Computed values

| Formula | Symmetry | Case | Theory | Remark | Result |
|---|---|---|---|---|---|
| Ti(C₆H₆)₂ adsorbed on a silicon-terminated C54 TiSi₂(111) surface already carrying 1.7 C₆H₆ per square nanometer | - | 1.82 nm² cell | RPBE//rev-vdW-DF2 | the same calculation in rev-vdW-DF2 missed its lab check on clean surfaces; it binds differently on the clean surface | adsorption energy penalty vs. the clean surface (positive = weaker binding) 0.11 eV |
| zinc telluride (ZnTe) | F-43m | titanium-for-zinc substitution (Ti_Zn), in its lowest form at each charge | r²SCAN | not checked against measurements | lowest principal elastic dipole moment at charge +1 and E_F = E_v (positive sign: defect expands the lattice) 3.7 eV; middle principal elastic dipole moment at charge +1, Fermi level at VBM (sign convention: positive expands the crystal) 3.7 eV; elastic dipole tensor, max. principal value (q = +1, E_F at VBM, > 0 for expansion) 4.5 eV |
| a-SiO₂ on a-InGaZnO₄ (model 2) | - | added Sn atom (bonded to 5 O at 1.98 to 2.28 Å and 1 F at 2.10 Å; 4.1 Å into the amorphous InGaZnO4 from the interface) at Sn on Ga's site with added F (charge 0; 5.0 Å into the amorphous InGaZnO4 from the interface) in a stack | r²SCAN ΔSCF on HSE06 geometries | atoms' shifts narrowly missed their lab check; one small model of the interface | Sn 3d5/2 photoelectron binding energy E_b (from the a-InGaZnO₄ valence-band top, scale anchored to one experimental line) 485.23 eV |
| ScAl | Pm-3m | free-standing 1.91 nm thick (110) film, 8 atomic layers, 300 K, current along [001] | PBEsol on rescaled r²SCAN geometries | not checked against measurements | ballistic-limit G/W 9.55 G₀/nm; ballistic conductance per unit area 0.391 ×10¹⁵ S/m²; (G_bal/A)/(G_bal/A)_bulk 1.05; σ/σ_bulk (same constant τ) 0.918 |
| monoclinic hafnium dioxide | - | silicon–niobium defect pair (Si_Hf–Nb_Hf), charge 0, spin 1/2, about C1 symmetry, nucleus: Si with 4 O at 1.64 to 1.72 Å, part of the defect, 3.81 Å from the atom with the most spin | DD-PBE0 on HSE06 geometries | - | site spin magnetisation (Voronoi-cell integration) 0.001 electrons |
| F-terminated m-HfO₂(-111) (18.3 F nm⁻²) | - | reaction Hf(OCH3)3* + F* + CH3OH(g) → Hf(OCH3)4* + HF(g) at a top Hf atom (originally bonded to 6 F; already out on the surface, 6.3 Å from its lattice site), in a rebuilt form of the surface, 1.31 nm² cell | ωB97M-V//r²SCAN+rVV10 | not checked against measurements; includes a rearrangement of the surface; the surface has many rebuilt forms, and lower ones may exist; the surface is metastable, as it has a lower form | reaction energy of the ligand uptake step 0.18 eV |
| zinc-blende gallium(III) phosphide | - | hydrogen–nitrogen defect pair (Hᵢ–N_P), charge 0, spin 1/2, about C3v symmetry, nucleus: P with 4 Ga at 2.36 Å, 9.97 Å from the atom with the most spin, mean of 3 alike | HSE | the isotropic part lacks core polarization | smallest-magnitude principal value of the ³¹P hyperfine tensor 4.78 MHz; median-magnitude eigenvalue of A(³¹P) 5.02 MHz; ³¹P HFC A_zz (principal value of largest magnitude) 5.32 MHz |
| hydroxylated monoclinic ZrO₂(-111) surface bearing 2.3 terminal OH, 2.3 bridging OH and 2.3 H₂O per nm² | - | reaction O-H* + AlCl3 → O-AlCl2* + HCl (first ligand exchange), 1.33 nm² cell | RPBE//r²SCAN+rVV10 | not checked against measurements; other bonds change too | reaction energy with reactants and products at infinite separation -0.87 eV; pre-desorption reaction energy E_rxn (vs. separated reactants) -1.08 eV; desorption energy of the gas-phase product 0.21 eV |
| Co at the Σ5 (001) twist grain boundary in fcc Cu | - | substituting for Cu, 3.13 solute atoms per nm² | r²SCAN + Landauer transport | this method missed its lab check on pure metals' clean boundaries; the functionals differ widely on the added resistance; what a magnetic solute adds depends strongly on the functional; may not be converged | excess specific resistance relative to the clean boundary 0.022 fΩ m²; specific resistance 0.180 fΩ m²; average probability of electron reflection 16.6 %; Landauer conductance divided by cross-sectional area 0.9231 ×10¹⁵ S/m² |
| the aqueous cleavage of the Si-Ge bond of Si(OH)3-Ge(SiH3)3 (a cluster model of SiGe) by water | - | 3 further explicit waters, in pure water, associative path | PBE0-D3(BJ)/SMD//B3LYP-D4 | this method missed its lab check; ωB97M-V's barriers for Ge and SiGe are far above those from measured etch rates | Gibbs free energy barrier at 25 °C (largest rise from the reactants or any preceding minimum) 60.6 kJ mol⁻¹; log10(k_Eyring/s⁻¹) per bond at 25 °C in pure water 2.2 |
| interstitial oxygen near the interface of SiO₂ with Si₀.₇₅Ge₀.₂₅(001) pseudomorphically strained to Si | - | 2.4 Å into the amorphous SiO2 from interface 1, bonded to 2 Si at charge 0, bonded to 2 Si at charge -2 | HSE | one site in one model; the defect moves or rebonds away from this site | net spin magnetic moment in charge state 0 0.00 μ_B; shortest bond length of the O atom, to Si, charge state 0 1.614 Å; IAO charge of the O atom, charge state 0 -0.93 e |
| gas-phase reaction Hf(CH3O)(MeCp)2(CH3) + SiH3NHSiH3 → Hf(N(SiH3)2)(CH3O)(MeCp)2 + CH4 | - | second reactant: a molecular model of an imide bridge; surface modeled: silicon nitride | ωB97M-V//ωB97X-D3(BJ) | - | Eckart tunnelling correction κ for the highest-energy TS at 100 °C 2.2; Eckart tunnelling correction κ for the highest-energy TS at 200 °C 1.6; Eckart tunnelling correction κ for the highest-energy TS at 300 °C 1.4 |
| a-In–Ga–Zn–O with cation ratio In:Ga:Zn = 1:4:1 | - | O atom (bonded to 3 Ga at 1.87 to 1.90 Å), defect-free, quenched sample 8 | r²SCAN with semicore states | such values missed their lab check; a learned potential made the glass | electric quadrupole coupling constant C_Q of the O-17 nucleus 6.59 MHz |
| 180° DW on (10-10) in wurtzite-type Al₀.₅₀₀Zn₀.₂₅₀Hf₀.₂₅₀N | - | the zigzag inversion boundary IDB*, one random arrangement of 216 sites | r²SCAN on r²SCAN+rVV10 geometries | not checked against measurements | domain wall energy 167 mJ/m²; mean energy barrier for one-step propagation of a planar domain wall 269 mJ/m² |
| α-cristobalite SiO₂(101) surface with 4.9 single silanol groups per nm² | - | band of the O-H stretch of weakly hydrogen-bonded OH bonded to Si (2 modes per cell) at the reacting site after the step O-SiMe3* + HfCl4 → O-HfCl3* + SiMe3Cl (earlier: SiMe3(NMe2) binds at O-H and loses NMe2 as HNMe2), 1.6 nm² cell | GGA-PBEsol | the product may have lower forms | average bond length for the stretching mode 0.978 Å |
| α-Al2O3 | R-3c | N on O's site next to Zn on Al's site, in its lowest form at each charge | HSE | the pair may not be bound; its two charges lie on unlike sites or axes; not checked against measurements | (-1/-2) CTL above the VBM 3.77 eV; pressure coefficient of the (-1/-2) transition level relative to the valence band maximum 15 meV/GPa; ∂(E_CBM − ε(-1/-2))/∂P 36 meV/GPa |